Li4O3H3Cl (P21/m), conduction electrons; r2SCAN + spin-orbit coupling; maximum PF/τ at 300 K: 3.3 ×10¹⁰ W/(m K² s); maximum PF/τ at 600 K: 9.0 ×10¹⁰ W/(m K² s); maximum PF/τ at 900 K: 16 ×10¹⁰ W/(m K² s)
In7AlP8 (F-43m), electrons; HSE06 + spin-orbit coupling; maximum PF/τ at 300 K: 1.3 ×10¹⁰ W/(m K² s); maximum PF/τ at 600 K: 5.8 ×10¹⁰ W/(m K² s); maximum PF/τ at 900 K: 21 ×10¹⁰ W/(m K² s)
SnAuAs (C2), free holes; HSE06 + spin-orbit coupling; maximum PF/τ at 300 K: 9.5 ×10¹⁰ W/(m K² s); maximum PF/τ at 600 K: 35 ×10¹⁰ W/(m K² s); maximum PF/τ at 900 K: 65 ×10¹⁰ W/(m K² s)
Ba2GeAs2 (P21/c), conduction electrons; HSE06 + spin-orbit coupling; maximum PF/τ at 300 K: 13 ×10¹⁰ W/(m K² s); maximum PF/τ at 600 K: 25 ×10¹⁰ W/(m K² s); maximum PF/τ at 900 K: 33 ×10¹⁰ W/(m K² s)
SrTe2 (I4/mcm), free holes; HSE06 + spin-orbit coupling; maximum PF/τ at 300 K: 3.5 ×10¹⁰ W/(m K² s); maximum PF/τ at 600 K: 9.8 ×10¹⁰ W/(m K² s); maximum PF/τ at 900 K: 18 ×10¹⁰ W/(m K² s)
SnO5S (C2/c), free holes; r2SCAN + spin-orbit coupling (remark: The holes are so heavy that they may hop rather than move in bands, which the calculation assumes); maximum PF/τ at 300 K: 14 ×10¹⁰ W/(m K² s); maximum PF/τ at 600 K: 14 ×10¹⁰ W/(m K² s); maximum PF/τ at 900 K: 13 ×10¹⁰ W/(m K² s)
Ta3LaO9 (Pnma), conduction electrons; HSE06 + spin-orbit coupling; maximum PF/τ at 300 K: 22 ×10¹⁰ W/(m K² s); maximum PF/τ at 600 K: 35 ×10¹⁰ W/(m K² s); maximum PF/τ at 900 K: 47 ×10¹⁰ W/(m K² s)
TaZn2N3 (Cmc21), conduction electrons; r2SCAN + spin-orbit coupling; maximum PF/τ at 300 K: 5.8 ×10¹⁰ W/(m K² s); maximum PF/τ at 600 K: 18 ×10¹⁰ W/(m K² s); maximum PF/τ at 900 K: 33 ×10¹⁰ W/(m K² s)
Hf4CaSr3O12 (Pm), free holes; HSE06 + spin-orbit coupling; maximum PF/τ at 300 K: 20 ×10¹⁰ W/(m K² s); maximum PF/τ at 600 K: 32 ×10¹⁰ W/(m K² s); maximum PF/τ at 900 K: 37 ×10¹⁰ W/(m K² s)
AgRhS2 (R-3m), electrons; HSE06 + spin-orbit coupling; maximum PF/τ at 300 K: 15 ×10¹⁰ W/(m K² s); maximum PF/τ at 600 K: 42 ×10¹⁰ W/(m K² s); maximum PF/τ at 900 K: 86 ×10¹⁰ W/(m K² s)
TaNa3F8 (C2/c), free holes; HSE06 + spin-orbit coupling (remark: The holes are so heavy that they may hop rather than move in bands, which the calculation assumes); maximum PF/τ at 300 K: 4.5 ×10¹⁰ W/(m K² s); maximum PF/τ at 600 K: 4.0 ×10¹⁰ W/(m K² s); maximum PF/τ at 900 K: 3.5 ×10¹⁰ W/(m K² s)
Mo4BiAgO14 (I4), conduction electrons; HSE06 + spin-orbit coupling; maximum PF/τ at 300 K: 6.5 ×10¹⁰ W/(m K² s); maximum PF/τ at 600 K: 10 ×10¹⁰ W/(m K² s); maximum PF/τ at 900 K: 11 ×10¹⁰ W/(m K² s)
K4UO5 (P-1), electrons; HSE06 + spin-orbit coupling (remark: The electrons are so heavy that they may hop rather than move in bands, which the calculation assumes); maximum PF/τ at 300 K: 0.27 ×10¹⁰ W/(m K² s); maximum PF/τ at 600 K: 0.16 ×10¹⁰ W/(m K² s); maximum PF/τ at 900 K: 0.12 ×10¹⁰ W/(m K² s)
BaAl2Te2Se2 (Cccm), electrons; HSE06 + spin-orbit coupling; maximum PF/τ at 300 K: 4.7 ×10¹⁰ W/(m K² s); maximum PF/τ at 600 K: 14 ×10¹⁰ W/(m K² s); maximum PF/τ at 900 K: 24 ×10¹⁰ W/(m K² s)
CdAs2 (I4122), conduction electrons; HSE06 + spin-orbit coupling; maximum power factor divided by relaxation time at 300 K with a Seebeck coefficient magnitude of at least 100 μV/K: 4.6 ×10¹⁰ W/(m K² s)
Ga2CuAsSe2 (I-4m2), conduction electrons; HSE06 + spin-orbit coupling; maximum power factor divided by relaxation time at 600 K with a Seebeck coefficient magnitude of at least 100 μV/K: 3.2 ×10¹⁰ W/(m K² s)
CuSiAsS (R3m), electrons; r2SCAN + spin-orbit coupling (remark: The undoped crystal's own electrons and holes change the coefficient by 10 μV/K or more up to 10¹⁹ per cm³ at 600 K and up to 10¹⁹ at 900 K, and the second set's often at heavier doping and lower temperature too. Those values hang on the gap, and on giving electrons and holes the same relaxation time. r2SCAN usually makes a gap too narrow. HSE06 gives these bands a gap of 0.99 eV); maximum power factor divided by relaxation time at 300 K with a Seebeck coefficient magnitude of at least 100 μV/K: 13 ×10¹⁰ W/(m K² s); maximum power factor divided by relaxation time at 600 K with a Seebeck coefficient magnitude of at least 100 μV/K: 53 ×10¹⁰ W/(m K² s)
Sr2TiO3F2 (P4/nmm), electrons; HSE06 + spin-orbit coupling; maximum PF/τ at 300 K: 7.5 ×10¹⁰ W/(m K² s); maximum PF/τ at 600 K: 14 ×10¹⁰ W/(m K² s); maximum PF/τ at 900 K: 20 ×10¹⁰ W/(m K² s)
SnPtS (Pca21), free holes; r2SCAN + spin-orbit coupling (remark: The undoped crystal's own electrons and holes change the coefficient by 10 μV/K or more up to 10¹⁹ per cm³ at 900 K, and the second set's often at heavier doping and lower temperature too. Those values hang on the gap, and on giving electrons and holes the same relaxation time. r2SCAN usually makes a gap too narrow. HSE06 gives these bands a gap of 1.03 eV); maximum PF/τ at 300 K: 24 ×10¹⁰ W/(m K² s); maximum PF/τ at 600 K: 51 ×10¹⁰ W/(m K² s); maximum PF/τ at 900 K: 67 ×10¹⁰ W/(m K² s)
Ge3Si13 (P1), conduction electrons; r2SCAN + spin-orbit coupling (remark: The undoped crystal's own electrons and holes change the coefficient by 10 μV/K or more up to 10¹⁹ per cm³ at 900 K, and the second set's often at heavier doping and lower temperature too. Those values hang on the gap, and on giving electrons and holes the same relaxation time. r2SCAN usually makes a gap too narrow. HSE06 gives these bands a gap of 1.06 eV); maximum PF/τ at 300 K: 16 ×10¹⁰ W/(m K² s); maximum PF/τ at 600 K: 40 ×10¹⁰ W/(m K² s); maximum PF/τ at 900 K: 69 ×10¹⁰ W/(m K² s)
MgZnPtO4 (Imma), holes; HSE06 + spin-orbit coupling; maximum PF/τ at 300 K: 5.7 ×10¹⁰ W/(m K² s); maximum PF/τ at 600 K: 15 ×10¹⁰ W/(m K² s); maximum PF/τ at 900 K: 23 ×10¹⁰ W/(m K² s)
Bi2Mg6AsN (Fm-3m), conduction electrons; HSE06 + spin-orbit coupling; maximum PF/τ at 300 K: 9.4 ×10¹⁰ W/(m K² s); maximum PF/τ at 600 K: 29 ×10¹⁰ W/(m K² s); maximum PF/τ at 900 K: 56 ×10¹⁰ W/(m K² s)
SnMgCu2Te4 (I-4), conduction electrons; HSE06 + spin-orbit coupling; maximum power factor divided by relaxation time at 600 K with a Seebeck coefficient magnitude of at least 100 μV/K: 14 ×10¹⁰ W/(m K² s)
YMgCuP2 (P3m1), holes; HSE06 + spin-orbit coupling; maximum power factor divided by relaxation time at 900 K with a Seebeck coefficient magnitude of at least 100 μV/K: 31 ×10¹⁰ W/(m K² s)
half-Heusler NiTmSb, conduction electrons; r2SCAN + spin-orbit coupling (remark: The undoped crystal's own electrons and holes change the coefficient by 10 μV/K or more up to 10¹⁹ per cm³ at 600 K and up to 10²⁰ at 900 K, and the second set's often at heavier doping and lower temperature too. Those values, of which some even have their sign reversed, hang on the gap, and on giving electrons and holes the same relaxation time. In the DFT code and without spin-orbit coupling, HSE06 gives these bands a gap of 0.41 eV); maximum PF/τ at 300 K: 23 ×10¹⁰ W/(m K² s); maximum PF/τ at 600 K: 57 ×10¹⁰ W/(m K² s); maximum PF/τ at 900 K: 97 ×10¹⁰ W/(m K² s)
TaLaBa2O6 (P21/c), conduction electrons; HSE06 + spin-orbit coupling; maximum power factor divided by relaxation time at 300 K with a Seebeck coefficient magnitude of at least 100 μV/K: 13 ×10¹⁰ W/(m K² s)
CuAgGeSe3 (Cc), conduction electrons; r2SCAN + spin-orbit coupling (remark: The undoped crystal's own electrons and holes change the coefficient by 10 μV/K or more up to 10¹⁸ per cm³ at 300 K, up to 10¹⁹ at 600 K and up to 10²⁰ at 900 K, and the second set's often at heavier doping and lower temperature too. Those values hang on the gap, and on giving electrons and holes the same relaxation time. r2SCAN usually makes a gap too narrow. HSE06 gives these bands a gap of 0.41 eV); maximum PF/τ at 300 K: 5.6 ×10¹⁰ W/(m K² s); maximum PF/τ at 600 K: 15 ×10¹⁰ W/(m K² s); maximum PF/τ at 900 K: 23 ×10¹⁰ W/(m K² s)
Ga7AlP8 (F-43m), electrons; HSE06 + spin-orbit coupling; maximum power factor divided by relaxation time at 600 K with a Seebeck coefficient magnitude of at least 100 μV/K: 40 ×10¹⁰ W/(m K² s)
Na3AgO2 (Ibam), holes; r2SCAN + spin-orbit coupling; maximum PF/τ at 300 K: 7.5 ×10¹⁰ W/(m K² s); maximum PF/τ at 600 K: 22 ×10¹⁰ W/(m K² s); maximum PF/τ at 900 K: 33 ×10¹⁰ W/(m K² s)
Cu2P7 (C2/m), electrons; HSE06 + spin-orbit coupling; maximum power factor divided by relaxation time at 300 K with a Seebeck coefficient magnitude of at least 100 μV/K: 6.6 ×10¹⁰ W/(m K² s)
ZrP2Se6 (R3), electrons; HSE06 + spin-orbit coupling; maximum PF/τ at 300 K: 15 ×10¹⁰ W/(m K² s); maximum PF/τ at 600 K: 23 ×10¹⁰ W/(m K² s); maximum PF/τ at 900 K: 25 ×10¹⁰ W/(m K² s)
BiLaS3 (P21/m), conduction electrons; HSE06 + spin-orbit coupling; maximum PF/τ at 300 K: 4.4 ×10¹⁰ W/(m K² s); maximum PF/τ at 600 K: 12 ×10¹⁰ W/(m K² s); maximum PF/τ at 900 K: 18 ×10¹⁰ W/(m K² s)